{"formula": "WMo2CrC4", "sg": "Cm", "xc": "MACE-MPA-0 (machine-learned potential)", "polycrystalline transverse sound velocity [km s⁻¹]": 4.103, "Debye characteristic temperature from elastic data [K]": 635.2}
{"formula": "ordered Hg0.5Zn0.5Se", "sg": "Cm", "case": "Cm order with 54% unlike pairs", "xc": "PET-OMAD-S (machine-learned potential)", "polycrystalline transverse sound velocity [km s⁻¹]": 1.668, "Debye characteristic temperature from elastic data [K]": 189.8}